First-principles data

DFT (r2SCAN) run on O-vacancy defect near the interface of an amorphous Al2O3 film on amorphous SiO2, 3.0 Å into the amorphous SiO2 from interface 2, at a site bonded to 2 Si (remark: one site in one model; not converged with the cell's size; the same calculation in HSE06 missed its lab check) finished: (+2/0) charge transition level above the a-Al2O3 VBM = 1.34 eV
hybrid DFT (HSE06) run on an O vacancy near the interface of amorphous Al2O3 on β-Ga2O3(-201), 1.9 Å into the amorphous Al2O3 from interface 2, at a site bonded to 3 Al (remark: one site in one model; one charge is only metastable; a lower structure may be missing; this method missed its lab check) finished: (+2/0) charge transition level above the a-Al2O3 VBM = 3.90 eV, separation between the amorphous Al2O3 conduction-band edge and the +2/0 trap level, EC − Et = 1.54 eV
hybrid DFT (HSE06) run on an In dangling bond (backed by two P and one O) near the interface of Al2O3 on In-terminated InP(001), 0.3 Å into the InP from interface 2, the lower cation-terminated (001) face of InP against Al2O3 (remark: one site in one model; one charge is only metastable; the defect moves or rebonds away from this site; this method failed its lab check on Si and SiC) finished: (+1/-1) charge transition level above the a-Al2O3 VBM = 2.91 eV, separation between the amorphous Al2O3 conduction-band edge and the +1/-1 trap level, EC − Et = 2.53 eV
hybrid DFT (HSE06) run on an As dangling bond (backed by one Al, one Ga and one In) near the interface of Al2O3 on As-terminated In0.5Ga0.5As(001), 1.1 Å into the In0.5Ga0.5As from interface 1, the upper As-terminated (001) face of In0.5Ga0.5As against Al2O3 (remark: one site in one model; one charge is only metastable; this method failed its lab check on Si and SiC) finished: (0/-1) charge transition level above the a-Al2O3 VBM = 4.69 eV, separation between the amorphous Al2O3 conduction-band edge and the 0/-1 trap level, EC − Et = 0.75 eV
hybrid DFT (HSE06) run on O-vacancy defect near the interface of an amorphous Al2O3 film on amorphous InGaZn4O7, 0.2 Å into the amorphous Al2O3 from interface 1, at a site bonded to 1 Al + 1 Ga + 2 Zn (remark: one site in one model; one charge is only metastable; a nearby site is lower; a lower state of another sort isn't counted; not converged with the cell's size; a lower structure may be missing; this method missed its lab check) finished: (+2/0) charge transition level above the a-Al2O3 VBM = 2.42 eV, separation between the amorphous Al2O3 conduction-band edge and the +2/0 trap level, EC − Et = 3.02 eV
hybrid DFT (HSE06) run on O-vacancy defect near the interface of an amorphous Al2O3 film on amorphous InGaZnO4, 3.2 Å into the amorphous Al2O3 from interface 1, at a site bonded to 4 Al (remark: one site in one model; one charge is only metastable; the defect moves or rebonds away from this site; a lower structure may be missing; this method missed its lab check) finished: (+2/0) charge transition level above the a-Al2O3 VBM = 3.58 eV, separation between the amorphous Al2O3 conduction-band edge and the +2/0 trap level, EC − Et = 1.86 eV
hybrid DFT (HSE06) run on an N vacancy near the interface of Al2O3 on Al0.25Ga0.75N(0001), 4.0 Å into the Al0.25Ga0.75N from interface 1, the Ga face, (0001), of Al0.25Ga0.75N against Al2O3, at a site bonded to 2 Al + 2 Ga (remark: one site in one model; this method missed its lab check) finished: (+1/0) charge transition level above the a-Al2O3 VBM = 3.53 eV, separation between the amorphous Al2O3 conduction-band edge and the +1/0 trap level, EC − Et = 1.91 eV, 0/-1 trap level above the Al0.25Ga0.75N valence band edge = 3.56 eV, (0/-1) charge transition level below the CBM of Al0.25Ga0.75N = 0.15 eV, (0/-1) charge transition level above the a-Al2O3 VBM = 3.78 eV, separation between the amorphous Al2O3 conduction-band edge and the 0/-1 trap level, EC − Et = 1.66 eV
hybrid DFT (HSE06) run on O-vacancy defect near the interface of an amorphous Al2O3 film on amorphous InGa3Zn2O8, 5.2 Å into the amorphous Al2O3 from interface 1, at a site bonded to 4 Al (remark: one site in one model; one charge is only metastable; a lower structure may be missing; this method missed its lab check) finished: (+2/0) charge transition level above the a-Al2O3 VBM = 3.29 eV, separation between the amorphous Al2O3 conduction-band edge and the +2/0 trap level, EC − Et = 2.15 eV